| formula | system | method | remark | result |
|---|---|---|---|---|
| isolated neutral Kr–Pd atom pair | lowest-energy electronic solution found, head-on encounter, energy as ECM | scalar-relativistic LDA | not checked against measurements | r_min at 1000 eV 0.656 Å; r_min at 3000 eV 0.4676 Å |
| reaction Mo(acac)2* + O* → Mo(acac)* + CH3C(O)2CHC(CH3)O* on Mo(110) | acac: acetylacetonate | harmonic transition-state theory on optB88-vdW//rev-vdW-DF2 | the same calculation in rev-vdW-DF2 missed its lab check on barriers; the saddle has no imaginary mode on a rigid slab; the saddle is only one stage's, and another may be higher; DFT didn't follow the whole path | lg(kf/s⁻¹) at 200 °C, site-normalised, unit coverages -18.8; lg(kf/s⁻¹) at 300 °C, site-normalised, unit coverages -13.5; lg(kf/s⁻¹) at 400 °C, site-normalised, unit coverages -9.8; common logarithm of the rate constant of the back reaction in s⁻¹ per site, at 300 °C and unit coverages 0.6 |
| clean TiN(100) surface | reaction [C4H10O3P]* + Ru(chd)(CO)3 → [C4H10O3P]Ru(chd)(CO)2* + CO (Ru(chd)(CO)3 = tricarbonyl(1,3-cyclohexadiene)ruthenium) at a full inhibitor layer of butylphosphonic acid (bound by BuPO3H2 → PC4H10O3* + ½ H2; 5.6 per nm²), cell footprint 1.78 nm², gas pressure set to 10 Pa | transition-state theory on r2SCAN+rVV10 | not checked against measurements; from a constrained structure, not a true saddle; its electronic state is in doubt; the final products' energy is unknown; with estimated vibrations | log₁₀ of the net reaction rate per surface site (s⁻¹) at 150 °C, side reactions ignored -94.5; log₁₀ of the net reaction rate per surface site (s⁻¹) at 250 °C, side reactions ignored -77.0; log₁₀ of the net reaction rate per surface site (s⁻¹) at 350 °C, side reactions ignored -65.1 |
| reaction cyclo[CH(SiCl)CHCHCHCH]* → cyclo[CH(Si)CHCHCHCH]* + Cl* on Ni/Si-terminated NiSi(010) (axes b < a < c) | - | harmonic transition-state theory on optB88-vdW//rev-vdW-DF2 | the same calculation in rev-vdW-DF2 missed its lab check on barriers; a lower minimum than the products' lies just after the saddle | common logarithm of the rate constant of the back reaction in s⁻¹ per site, at 300 °C and unit coverages 12.5 |
| dissociation of adsorbed CH2OH into adsorbed HCHO and H on Ir(211) | - | RPBE//rev-vdW-DF2 | not checked against measurements | surface reaction energy ΔE, each adsorbate in its own cell -0.49 eV |
| amorphous HfO2 with 6.7 OH per nm² | bis(cyclopentadienyl)dimethylhafnium adsorbed on a full inhibitor layer of bis(dimethylamino)dimethylsilane (bound by SiMe2(NMe2)2 + H* → SiC4H12N* + C2H7N; 1.7 per nm²), less one molecule per cell,, 1.19 nm² cell, gas at 10 Pa | transition-state theory on r2SCAN+rVV10 | not checked against measurements; one patch of a glass that a learned potential made; with estimated vibrations | log₁₀ of the equilibrium fractional surface coverage of the undissociated molecule at 250 °C, reactions excluded -3.5 |
| the bcc Ta(110) / L12 Al3Sc(111) junction | listed from the bottom up, matched at 23:6 surface cells, strained by up to 1.9%, each crystal's close-packed rows turned from the last one's by 9° | r2SCAN + Landauer transport | this method missed its lab check on sharp joins of pure metals; an idealized interface | area-specific resistance 1.44 fΩ m²; mean electron reflectance for upward incidence from the lower Ta 77.8 %; ⟨R⟩ from the top Al3Sc side 30.5 %; Landauer conductance divided by cross-sectional area 0.3775 ×10¹⁵ S/m² |
| Σ27 (115)[1-10] symmetric tilt grain boundary in L12 Al3Sc | - | DFT (r2SCAN) | not checked against measurements | work of separation 2.17 J/m² |
| gaseous Cu(acac)(py) | acac: acetylacetonato, py: pyridine | PBE0-D3(BJ) | - | shortest Cu-O distance, centre to ligand 1.865 Å; upper end of the range of central Cu to ligand O distances 2.144 Å; Cu-N internuclear separation (center-ligand) 1.891 Å; IAO atomic charge at the Cu center 0.66 e; Bader charge of the central Cu atom 0.67 e |
| elementary step CNH2* → CNH* + H* on the Si-terminated (210) surface of TiSi (cell with b < c < a) | - | rev-vdW-DF2 | - | dTS(N-H), breaking bond 1.52 Å; abs(ν_imag) at the TS, rigid slab 1197 cm^-1; net QTAIM charge on the adsorbate in the transition state -1.40 e; zero-point energy correction to the forward activation energy -0.24 eV |
| the gas-phase ion-pair formation e⁻ + Hf(OMe) → Hf⁺ + OCH3⁻ + e⁻ | - | PBE0-D3(BJ)//ωB97X-D3(BJ) | not checked against measurements; an atom's spin-orbit lowering may be too small | thermochemical reaction threshold ΔE(0 K) 10.28 eV |
| gas-phase reaction ZnCp2 + H2O → ZnCp(OH) + CpH | - | transition-state theory on CCSD(T)//PBE0-D3(BJ) | not checked against measurements; the barrier from the reactants' complex may be much higher | log10(k′/s⁻¹), with k′ the pseudo-first-order rate constant at 100 Pa co-reactant and 200 °C -2.6; log10(k′/s⁻¹), with k′ the pseudo-first-order rate constant at 100 Pa co-reactant and 300 °C -1.8; log10(k′/s⁻¹), with k′ the pseudo-first-order rate constant at 100 Pa co-reactant and 400 °C -1.2 |
| reaction SiH2I2* → SiH2I* + I* on Si-terminated PtSi(011) (axes b < a < c) precovered with 6.3 Cl per nm² | in-plane cell area 1.58 nm² | harmonic transition-state theory on r2SCAN+rVV10//rev-vdW-DF2 | the same calculation in rev-vdW-DF2 missed its lab check on clean surfaces' barriers; the surface itself rearranges; the barrier may be too high, as the path starts above the reactants' lowest state; the layer rearranges into a higher form than its reference, and a lower one may exist | log10 k_fwd (s⁻¹) at 200 °C -3.8; log10 k_fwd (s⁻¹) at 300 °C -1.1; log10 k_fwd (s⁻¹) at 400 °C 0.8; common logarithm of the rate constant of the back reaction in s⁻¹ per site, at 300 °C and unit coverages 2.9 |
| a-Si3N4 with 4.3 NH2/nm² and 4.3 NH/nm² | (benzene)(1,3-cyclohexadiene)ruthenium adsorbed, cell footprint 1.16 nm², gas pressure set to 10 Pa | transition-state theory on rev-vdW-DF2//r2SCAN+rVV10 | not checked against measurements; one patch of a glass that a learned potential made; the slab has a lower form | log₁₀ of the equilibrium fractional surface coverage of the undissociated molecule at 250 °C, reactions excluded -7.3 |
| gaseous SbHF⁺ | singlet, cation of: fluorohydridoantimony | ωB97X-D3(BJ) | - | zero-point energy EZP 0.216 eV |
| gas-phase electron-impact dissociative ionization HfCl3(NC4H8) + e⁻ → Cl⁺ + HfCl2(NC4H8) + 2e⁻ | ligand: pyrrolidino | PBE0-D3(BJ)//ωB97X-D3(BJ) | not checked against measurements | thermochemical reaction threshold ΔE(0 K) 18.23 eV |
| aqueous SiH(GeH3)(OH)-GeH3 + HF reaction (Si–Ge cleavage, SiGe cluster model) | associative pathway, 3 additional explicit waters, etchant concentration 1 mol/L | B3LYP-D4/C-PCM | this method missed its lab check; ωB97M-V's barriers for Ge and SiGe are far above those from measured etch rates | rise in G at 25 °C evaluated between the same two points as the ωB97M-V barrier 81.2 kJ mol⁻¹ |
| gas-phase dissociation Cl2⁻ → Cl⁻ + Cl | parent molecule: chlorine | ωB97M-V//ωB97X-D3(BJ) | not checked against measurements | dissociation energy (T = 0 K) 1.36 eV |
| amorphous indium-zinc oxide (1:2 In:Zn) | In atom (with a share of the trapped electrons; neighbours O at 2.10, 2.15, 2.25 and 2.30 Å; nearest metal In at 2.84 Å; 1.83 Å from the defect) at an O vacancy (charge 0; the missing O was bonded to 4 In; nearest metals In at 1.7 Å, In at 1.8 Å, In at 2.5 Å, Zn at 2.9 Å and In at 2.9 Å) | r2SCAN ΔSCF | not checked against measurements; a learned potential made the glass; includes a lasting rearrangement of the glass | In 3d core-level binding energy shift relative to the In average in the defect-free film 0.19 eV |
| alpha-quartz SiO2 | Ga on the Si site, charge +1, spin 1, about C1 symmetry, nucleus: O with 2 Si at 1.59 to 1.64 Å, 2.56 Å from the atom with the most spin | hybrid DFT (HSE06) | HSE06, which gave the structure, may spread the hole too far | PAW-sphere p spin population of the atom 0.041 electrons |
| Si on Hf's site near the interface of amorphous HfO2 on amorphous InGaZnO4 | 2.5 Å into the amorphous HfO2 from interface 2, at a site bonded to 6 O | DFT (r2SCAN) | one site in one model; shallow levels aren't counted; includes a wider rearrangement of the stack | q(EF = E_VBM), a-InGaZnO4 2 e; equilibrium defect charge in the n-type limit, EF = EC of amorphous InGaZnO4 0.00 e |
| Σ19 (32-50)[0001] symmetric tilt grain boundary in hcp Zr | - | RPBE | the same calculation in r2SCAN missed its lab check; a lower structure may exist; may depend on the cell's size | GBE (grain boundary energy) 0.470 J/m² |
| wurtzite GaN with Zn on 12.5% of the cation sites and Si on 12.5% of the cation sites | stress-free, one quasi-random Ga36Zn6Si6N48 cell | DFT (PBEsol) | not checked against measurements | ε⊥(0) relative to c at fixed strain 10.57; εzz (static, z ∥ c) at constant strain 11.70 |
| the aqueous equilibrium [Ir(H2O)6]³⁺ + NH2OH ⇌ [Ir(NH2OH)(H2O)5]³⁺ + H2O | ligand, in any protonation state: hydroxylamine | LC-ωPBE-D3(BJ)/SMD//B3LYP-D4 with no outer waters | the same calculation in ωB97M-V/SMD missed its lab check; the method's mean absolute error on like measurements is 8.8 log units | log stability constant (log₁₀ K) at 25 °C 13.0 |